Computed values

Formula & Symmetry & Method & Compression modulus [GPa] \\
\hline
Al2CN & P-4m2 & DFT (r2SCAN) & 176 \\
NaNbSb2O6 & Pa-3 & r²SCAN+U & 66 \\
Cr2Co2Rh2Ga7 & R-3m & DFT (r2SCAN) & 152 \\
LiMgGa10O16 & C2221 & DFT-PBEsol & 181 \\
SrHfV2MoO11 & Cc & DFT (r2SCAN) & 53 \\
GaAlP2 & P63mc & DFT (r2SCAN) & 89 \\
InSb10Te & P3m1 & r²SCAN+rVV10 & 38 \\
Ca5Al6O14 & Cmc21 & DFT (r2SCAN) & 112 \\